First-principles data

* cubic O3Y2 [Ia-3, #206], Ge_Y, on the Y site with 6 O neighbours at a mean 2.28 Å, net spin 0 μB at charge -1 and 1 μB at charge -2, in a metastable form at charge -1: DFT-HSE06 transition level above valence band (-1/-2) 4.95 eV, transition level below conduction band (-1/-2) 0.71 eV
* a-SiO2 with 4.1 surface OH sites per nm², band of the twist of CH2 bonded to C and N (mixed with the rock of CH3 bonded to C; the lower in wavenumber of 2 such; one mode per cell) at the reacting site before the step (O)2Hf(NEtMe)2* + H2O → (O)2Hf(NEtMe)(OH)* + HNEtMe (earlier: Hf(NEtMe)4 binds at O-H and loses NEtMe as HNEtMe, then the grafted group loses NEtMe as HNEtMe to another O-H), 1.5 nm² cell: DFT-PBEsol (remark: not checked against measurements; one small patch, and a learned potential made the glass) infrared intensity (per cell, field normal to the surface) 0.0 km/mol
* Ga-Zn-O in the amorphous phase (Ga:Zn at. ratio 1:2), O atom (bonded to 1 Ga and 3 Zn; 2.88 Å from the defect) at interstitial H (charge -1; as H on metal; nearest metals Zn at 1.6 Å, Zn at 1.7 Å, Ga at 2.5 Å, Zn at 2.9 Å and Zn at 2.9 Å): LAK on r2SCAN geometries (remark: such values missed their lab check; a learned potential made the glass; usually not the lowest form at this charge; includes a lasting rearrangement of the glass) quadrupole coupling C_Q of ¹⁷O -2.64 MHz
* gaseous W(CO)5(PMe3), name: pentacarbonyl(trimethylphosphine)tungsten: r2SCAN-D4//ωB97X-D3(BJ) (remark: not checked against measurements) vertical ionization energy 7.74 eV, adiabatic ionization energy 7.66 eV
* amorphous InGaZnO_x (In/Ga/Zn molar ratio 1/3/6), O atom (bonded to 1 Ga and 3 Zn; 3.06 Å from the defect) at an O vacancy (charge +2; the missing O was bonded to 1 In and 3 Zn; nearest metals Zn at 2.0 Å, Zn at 2.0 Å, In at 2.4 Å, Zn at 2.5 Å and Zn at 2.9 Å): HSE06 on r2SCAN geometries (remark: such values missed their lab check; a learned potential made the glass) quadrupole coupling C_Q of ¹⁷O -2.47 MHz
* ZnEt2 adsorbed on bare monoclinic ZrO2(001), coverage 0.93 per nm², intact: HSE06-D3//r2SCAN+rVV10 (remark: not checked against measurements; the surface is metastable, as it has a lower form) adsorption energy (negative if bound) -1.92 eV
* HfO2 on Ge(001), O atom (bonded to 2 Hf at 1.94 to 1.98 Å with an angle of 165°; 3.3 Å from the defect's centre; 2.3 Å into the amorphous HfO2 from the interface) at a Ge dangling bond (backed by two Ge and one O) with added F (charge 0; 0.2 Å into the amorphous HfO2 from the interface) in a stack: HSE06 ΔSCF (remark: atoms' shifts narrowly missed their lab check; one small model of the interface) core-level O 1s binding-energy shift (relative to the mean line inside the amorphous HfO2 without the defect) -0.95 eV
* C-doped BP (F-43m, 3.12% of B sites substituted, 1.3×10²¹ cm⁻³), periodic array of neutral dopants, at the undoped r2SCAN lattice, no spin-orbit coupling: TASK on r2SCAN geometries (remark: not checked against measurements) Fermi level above the conduction band edge (undoped host with as many electrons in jellium) 0.318 eV
* RuSi [Pm-3m, #221], in uniaxial strain normal to (111), lateral lattice held: DFT-r2SCAN (remark: past the first instability in r2SCAN) strain energy (at 27% tensile strain) 517.6 meV/atom, strain energy (at 30% tensile strain) 594.9 meV/atom, strain energy (at 33% tensile strain) 672.2 meV/atom, strain energy (at 36% tensile strain) 749.7 meV/atom, strain energy (at 39% tensile strain) 827.2 meV/atom, strain energy (at 42% tensile strain) 904.7 meV/atom
* fluorine-passivated α-Al2O3(0001) with 10.2 fluorine atoms per nm², reaction Al* + 3 F* + 2 NMe3(g) → Al vacancy + AlF3(NMe3)2(g) at a top Al atom (originally bonded to 3 F and 3 O), in a rebuilt form of the surface, 1.37 nm² cell: rev-vdW-DF2//r2SCAN+rVV10 (remark: not checked against measurements; the surface has many rebuilt forms, and lower ones may exist) overall reaction energy per atom removed 1.27 eV
* Si_Hf + V_O complex at the (100)-plane 180° domain wall in Pca2₁ orthorhombic Hf0.5Zr0.5O2, with the tetragonal pattern reversed and the polar layers in register, cations ordered in planes that alternate along c, charge 0, defect at (0, 0, 0) and (0.25, -0.25, 0.25) of the non-polar parent's cell, 3-fold O site, one defect per 51 Å² of wall: LDA on r2SCAN+rVV10 geometries (remark: not checked against measurements; the defect partly reverses its neighbours; the wall slides freely from some places) binding energy to the wall (positive if they attract) 0.290 eV
* H2SO4-promoted hydrolysis of the Si-O linkage of Si(OH)3-OH in water, 3 further explicit waters, etchant at 1 mol/L, its parts already together, an alternative to the lowest path found, associative path: ωB97M-V/SMD//B3LYP-D4 (remark: this method missed its lab check) Gibbs energy barrier at 25 °C (largest rise from the reactants or any minimum reached first) 63.0 kJ/mol
* gaseous IF3, name: iodine trifluoride: binary-encounter-Bethe (BEB) theory on G0W0 levels//ωB97X-D3(BJ) (remark: this method missed its lab check) peak total electron-impact ionization cross section 7.73 Å²
* Au(111)/Pca2_1-HfO2(111)/Au(111) junction in short circuit, 6 cation planes thick, fcc Au strained to fit the film, abrupt single-domain model, polarization counted from cubic fluorite: r2SCAN+rVV10 (remark: not checked against measurements; the electrode is strained by up to 7.7%; an electrode reconstructed) out-of-plane zero-field polarization of the structure in the film's middle (counted from cubic fluorite) 26.8 μC/cm², electric displacement field in the film's middle 25.1 μC/cm², out-of-plane strain in the film's middle (relative to the bulk at the same in-plane lattice) 0.0 %
* the reaction Al(CH3)2Cl* → Al(CH3)2* + Cl* on Al-terminated Ni2Al3(10-11): harmonic transition-state theory on optB88-vdW//rev-vdW-DF2 (remark: the same calculation in rev-vdW-DF2 missed its lab check on barriers) log10 of the forward rate constant in s⁻¹ (200 °C) 9.8, log10 of the forward rate constant in s⁻¹ (300 °C) 10.3, log10 of the forward rate constant in s⁻¹ (400 °C) 10.7, log10 of the backward rate constant in s⁻¹ (300 °C, per site at unit coverages) 9.8, log10 of the reaction probability per collision from the gas (300 °C) 0.0
* a-InGaZnO4 with 6.9 surface OH sites per nm², band of the O-H stretch of OH bonded to two Zn (one mode per cell) at the reacting site before the step O-H* + AlMe3 → O-AlMe2* + CH4, 1.2 nm² cell: DFT-PBEsol (remark: such values missed their lab check in r2SCAN+rVV10; one small patch, and a learned potential made the glass) harmonic wavenumber 3642 cm-1
* O_ad on the Si-terminated CoSi2(111) slab already carrying 9.9 N adatoms per nm², 1.12 nm² cell: RPBE//rev-vdW-DF2 (remark: the same calculation in rev-vdW-DF2 missed its lab check on clean surfaces; the surface itself rearranges; an adsorbed state may be short-lived; may include a further rebuilding of the surface) formation energy (against H2O(g) and H2(g)) -0.97 eV, change in adsorption energy from the clean surface (positive if weaker) -1.16 eV
* N2OSi2, recoil event initiated on the nitrogen sublattice, sinoite structure, axes c < b < a, bonded to 3 Si, 200-atom cell at 0 K, kicked along [-0.82 0.89 1], 38° from pointing at a bonded neighbour, on a line that passes 1.0 Å from the O atom 2.5 Å ahead, one trajectory after a recoil of 20.6 eV: r2SCAN molecular dynamics distance of the struck atom from its site (at 294.42 fs) 3.20 Å
* amorphous InGaZnO_x (In/Ga/Zn molar ratio 2/1/3), 12 O atoms (those within 4 Å of the defect) at an O vacancy (charge 0; the missing O was bonded to 2 In, 1 Ga and 1 Zn; nearest metals In at 1.7 Å, Zn at 1.9 Å, Ga at 2.1 Å, In at 2.7 Å and Zn at 3.7 Å): DFT-r2SCAN (remark: not checked against measurements; a learned potential made the glass) mean initial-state O 1s binding-energy shift (relative to the same atoms without the defect) 0.04 eV
* Ru(acac)3* ⟶ Ru(acac)2* + acac* over Ru(10-15) at a precoverage of 4.1 CH3 nm⁻², 1.69 nm² cell, acac: acetylacetonate: optB88-vdW//rev-vdW-DF2 (remark: the same calculation in rev-vdW-DF2 missed its lab check on clean surfaces' barriers) activation barrier from the adsorbed reactant 0.27 eV, energy of the transition state less that on the clean surface, both relative to the gas 1.81 eV
* In-Ga-O in the amorphous phase (In:Ga at. ratio 1:2), In atom (bonded to 6 O; 3.69 Å from the defect) at interstitial H (charge -1; as H on metal; nearest metals Ga at 1.6 Å, In at 1.9 Å, Ga at 2.9 Å, Ga at 3.3 Å and In at 3.6 Å): LAK on r2SCAN geometries (remark: such values missed their lab check, which had only other elements; a learned potential made the glass; usually not the lowest form at this charge) quadrupole coupling C_Q of ¹¹⁵In 100 MHz
* HfSiO4 [I41/amd], B on Si's site next to La on Hf's site, charge -1, Cs symmetry: DFT-r2SCAN mean distance from B to 4 O neighbours (for the defect's B) 1.473 Å, net spin moment 1 μB
* reaction MoCp2Cl2* → MoCpCl2* + (Cp)* on Mo(110) precovered with 3.4 C2H5 per nm², 1.75 nm² cell: harmonic transition-state theory on RPBE//rev-vdW-DF2 (remark: any barrier to entering the layer is left out; only an estimate, as no saddle converged; may be too fast, as any rise to the separated fragments isn't counted) log10 of the reaction probability per collision from the gas (300 °C, if the layer doesn't block it) -7.9
* diffusion of the pair of substitutional B and a vacancy on Si sites along the coincidence interface of Si-terminated NiSi2(111) with Ti-terminated TiN(111), matched at 7:12 surface cells, rotated by 10.9°, TiN strained by -2.8% and -2.8%: DFT-PBEsol (remark: the same calculation in r2SCAN missed its lab check; an idealized interface; a path might leave an antisite behind) migration barrier (along [-101]) 1.73 eV, migration barrier (along [1-21]) 1.73 eV, migration barrier in the easiest direction minus the bulk's 0.31 eV, migration barrier in the easiest direction minus the bulk's, plus the segregation energy -0.45 eV
* fluorinated monoclinic HfO2(001), with 7.6 bridging F per nm², Si atom (bonded to 4 F, and to O of the surface) of intact adsorbed SiF4, coverage 0.95 per nm²: r2SCAN on r2SCAN+rVV10 geometries (remark: one of several forms of this termination; the surface is metastable, as it has a lower form; at best metastable, as a reacted form is lower) Bader charge of Si (ground state) 3.27 e, Bader charge of Si (with the core hole, counting its charge) 3.54 e, adsorbate's gain of Bader electrons with the core hole (which overstates the charge transfer) 0.29
* interstitial F in the subsurface of Si/Ti-terminated Ti5Si3(0001), 2.1 F atoms/nm², most stable site 2.15 to 4.3 Å deep: rev-vdW-DF2 (remark: this method missed its lab check on pure metals) absorption energy (F taken from gaseous HF minus ½ H2, negative if exothermic) -1.48 eV
* the aqueous reaction H2O + [SiF3(OAl(OH)3)]⁻ → SiF3(OH) + [Al(OH)4]⁻, undissociated molecules at 1 mol/L in pure water, no explicit solvent: ωB97M-V/C-PCM//B3LYP-D4 (remark: checked against only a few measurements) Gibbs energy of reaction at 25 °C 47.9 kJ/mol
* bilayer of GaSe-type Ga2SSe (Se-Ga-Ga-S from the bottom) on HfS2 midway between AbC AccA and AbC BaaB stacking, sites lettered from the bottom, anions in capitals, strained to a common lattice: rev-vdW-DF2 (remark: not checked against measurements) electrostatic potential step (vacuum above minus below) -208.6 mV
* TiSi [Pnma], Au migration by the vacancy mechanism, on Ti's site, paired with a vacancy of Ti, axes b < c < a, rich limits set by the pure elements or spontaneous vacancies, ignoring other compounds: RPBE on r2SCAN geometries (remark: the same calculation in r2SCAN missed its lab check; diffusion in real samples may be far faster) activation energy of diffusion with equilibrium vacancies (Ti-rich) 5.69 eV, activation energy of diffusion with equilibrium vacancies (Si-rich) 4.21 eV
* β-N4Si3, nearest-neighbor C_Si–Ti_Si pair, net spin 1 μB at charge +1 and 0 μB at charge 0, in a metastable form at charge 0: DFT-r2SCAN (remark: this method missed its lab check) transition level above valence band (+1/0) 0.57 eV, transition level below conduction band (+1/0) 4.42 eV
* W [Im-3m], dissolved Os: DFT-r2SCAN (remark: this method missed its lab check on differences between solutes) equilibrium activation energy of diffusion by vacancies, from its most stable site 4.85 eV
* amorphous InGaZnO_x (In/Ga/Zn molar ratio 1/2/1), O atom (bonded to 1 In, 2 Ga and 1 Zn; 3.56 Å from the defect) at interstitial H (charge +1; as a hydroxyl; nearest metals Ga at 2.3 Å, In at 2.6 Å, Ga at 2.8 Å, Ga at 2.8 Å and Ga at 2.9 Å): DFT-r2SCAN (remark: such values missed their lab check; a learned potential made the glass) quadrupole coupling C_Q of ¹⁷O 3.16 MHz, field-gradient asymmetry η 0.74